Computed values

At the rev-vdW-DF2 level, CNH adsorbed on the Rh(111) surface precovered with 4.0 × 10^14 C atoms/cm² (surface cell area 1.01 nm²) shows a net Bader charge on the adsorbate of -0.19 e, a work function change on adsorption of -0.31 eV and a highest harmonic wavenumber of the adsorbate of 3454 cm-1.